amorphous form of InGaZnO₄, O atom (bonded to 3 In and 1 Zn; 2.77 Å from the defect) at interstitial H (charge +1; as a hydroxyl; nearest metals In at 2.6 Å, In at 2.6 Å, In at 2.8 Å, Ga at 3.3 Å and In at 3.3 Å) by r²SCAN (remark: such values missed their lab check; a learned potential made the glass) -> quadrupole coupling C_Q of ¹⁷O 2.50 MHz, field-gradient asymmetry η 0.58